Simulation summary

HSE run on Mo3N2 (R-3m), P substituting for N, 1 in 14 finished: substitution energy E_sub = 1.7 eV
PBEsol+DMFT run on triclinic potassium chromium oxide KCr3O8 (P-1) finished: largest paramagnetic-state d-shell local moment at long times = 2.809 Bohr magnetons, largest unscreened (instantaneous) d-shell local moment = 2.996 Bohr magnetons
r²SCAN run on monoclinic magnesium copper gold germanide Mg8Cu5AuGe2 (C2/m) finished: formation energy from the elements = -0.1 eV atom⁻¹
vdW-DF2 run on triclinic Mo3S5Se5Ta2 (P1), antimony-on-molybdenum substitution (Sb_Mo) (next to 4 S and 2 Se), 1 out of 6 (remark: doubtful: it includes the strain energy of another functional's geometry) finished: substitution energy E_sub = 4.2 eV
HSE06+D3 run on rhombohedral HS2Ta (R3m) finished: calculated lowest direct bandgap = 3.016 eV
r²SCAN run on TiNb intermetallic, (110) surface slab, thickness: approx. 10 Å finished: WF = 4.7 eV
optB88-vdW run on monoclinic RhAu2Bi4 intermetallic (C2/m), neutral gold vacancy defect (Vac_Au) (next to 6 Bi and 2 Rh), 28 atoms per supercell finished: density of states N(E) averaged over approximately EF ± 0.4 eV = 0.502 states/eV per atom
HSE run on YScPd2 (Immm) finished: calculated E_gap = 0.0 eV
SG4 run on trigonal CN4VW4 (P3m1), neutral nitrogen-on-carbon antisite (N_C), 40 atoms per supercell (remark: doubtful: the cells may differ in a second way, such as a distortion that only some of them made, so their differences needn't come from the stated change) finished: density of states N(E) averaged over approximately EF ± 0.4 eV = 0.400 states/eV per atom
GGA-PBEsol run on trigonal C2CrMo3N2 (P3m1), neutral carbon vacancy defect (Vac_C) (next to 6 Mo), 32 atoms per supercell finished: density of states N(E) averaged over approximately EF ± 0.4 eV = 0.442 states/eV per atom
vdW-DF-cx run on orthorhombic potassium lead oxide K2PbO3 (Cmc21), scandium-on-lead substitution (Sc_Pb), 1 out of 6 (remark: doubtful: it includes the strain energy of another functional's geometry) finished: substitution energy E_sub = -5.1 eV
GGA-PBEsol run on monoclinic Al2Rb2S3Se (Pm) finished: calculated E_gap = 3.0 eV